Simulation summary

With r2SCAN, we obtain for Ga₄ScLa (P6/mmm, #191) a gallium 4s occupation number per atom of 1.0, an occupied Ga 4s band center relative to the Fermi level of -7.23 eV, a gallium 4p occupation number per atom of 2.2 and an occupied Ga 4p band center relative to the Fermi level of -3.30 eV.
Calculations on DyCr2Ge2 (I4/mmm) with r2SCAN yield an average Bader charge of Dy of 1.58 e, an average Bader charge of Cr of 0.48 e and an average Bader charge of Ge of -1.27 e.
Calculations on KCdAsF6 (P312) with r2SCAN yield a valence-band separation Ev1 − Ev2 of 2.09 eV.
With r2SCAN, we obtain for TiBaSeS₂ (C222₁, #20) an ε2^inter(3 eV) of 6.4 and an ε2^inter(5 eV) of 5.5.
Calculations on Ba2CoPtN (P4/mmm) with HSE06 yield a theoretical E_gap of 0.0 eV.
With r2SCAN, we obtain for Li2BiIrO6 (R3) a magnetic moment of 0.2 Bohr magnetons per atom.
Calculations on P₂Te₄O₁₃ (P2₁/c, #14) with r2SCAN+rVV10 yield a shear modulus of 29.3 GPa, an E of 73.7 GPa, a Poisson's ratio σ of 0.26, a D_calc of 4.99 g/cc, a bulk modulus (K) of 50.3 GPa and an elastic anisotropy index Aᵁ of 0.60. As measured, it has a density of 4.9 g/cm³ (measured density).
Calculations on Sc₆Sb₅As (C2/m, #12) with r2SCAN yield an average Bader volume per Sc atom of 12.1 Å^3, an average Bader volume per Sb atom of 37.9 Å^3 and an average Bader volume per As atom of 33.0 Å^3.